Calculated properties

clean Si(001)-2x1, one subsurface As just under the site, reaction SiH2Cl2(g) → SiHCl2* + H* (dissociative adsorption) at the two atoms of one dimer (bare Si and bare Si), 2.36 nm² cell / transition-state theory on HSE06-D3(BJ)//r2SCAN+rVV10 (remark: r2SCAN+rVV10 missed its lab check on barriers; its electronic state is in doubt) / log10 k_ads→TS (k in s⁻¹) at 400 °C: 8.2 / log10 k_ads→TS (k in s⁻¹) at 600 °C: 9.0